First-principles data

Formula	Case	Theory	Remark	Result
Si(111):H with one H per top Si	etch step (*Si)3SiH + Cl2(g) → (*Si)3SiCl + HCl(g) (Cl2 replacing H), lateral cell area of 1.15 nm²	rev-vdW-DF2//r2SCAN+rVV10	not checked against measurements	E_ads before reaction (negative = bound) -0.25 eV; overall reaction energy, separated reactants to separated products -2.61 eV; ΔE from separated reactants to adsorbed products, prior to desorption -2.71 eV; desorption energy of the volatile product 0.10 eV
SiO2(101) surface (α-cristobalite) bearing 4.9 OH/nm² as single silanols	reaction O-Zr(NMe2)3* + H2O → O-Zr(NMe2)2(OH)* + HNMe2 (co-reactant's ligand exchange; following O-H* + Zr(NMe2)4 → O-Zr(NMe2)3* + HNMe2; the grafted Zr is bonded to one O and one OH of the surface), 1.63 nm² slab cell	r2SCAN+rVV10	not checked against measurements; the starting surface has a lower form	E_ads before reaction (negative = bound) -0.79 eV; overall reaction energy at the best site found, separated reactants to separated products -0.66 eV